DFT results

m-zirconia, carbon–magnesium defect pair (C_O–Mg_Zr), charge +2, on the O site with 3 Zr at 2.05 to 2.16 Å by r2SCAN meta-GGA (remark: such values missed their lab check, which had only other elements) => initial-state Zr 3d BE shift vs. pristine bulk (one atom at 3.0 Å from the defect center, lower-valued of 2 distinct environments there) 0.24 eV, Zr 3d BE shift vs. defect-free bulk in the initial-state approximation (single atom 3.0 Å from the defect centre, higher-valued of 2 environments at this distance) 0.36 eV, initial-state Zr 3d core-level binding energy shift relative to the pristine crystal for an atom 3.3 Å from the defect center 0.74 eV, initial-state Zr 3d core-level binding energy shift relative to the pristine crystal for an atom 3.4 Å from the defect center 0.56 eV, initial-state Zr 3d core-level binding energy shift relative to the pristine crystal for an atom 4.1 Å from the defect center 0.65 eV
HZO (HfZrO4) (Pc), rhodium substitutional on hafnium, polar orthorhombic phase, Hf and Zr in alternate (001) planes, charge -3 by r2SCAN meta-GGA (remark: such values missed their lab check, which had only other elements) => initial-state Zr 3d core-level binding energy shift relative to the pristine crystal for an atom 2.7 Å from the defect center -0.58 eV, initial-state Zr 3d core-level binding energy shift relative to the pristine crystal for an atom 2.8 Å from the defect center -0.55 eV, initial-state Zr 3d core-level binding energy shift relative to the pristine crystal for an atom 3.0 Å from the defect center -0.48 eV, initial-state Zr 3d core-level binding energy shift relative to the pristine crystal for an atom 3.4 Å from the defect center -0.43 eV, initial-state Hf 4f core-level binding energy shift relative to the pristine crystal for an atom 3.7 Å from the defect center -0.65 eV, initial-state Zr 3d core-level binding energy shift relative to the pristine crystal for an atom 4.1 Å from the defect center -0.70 eV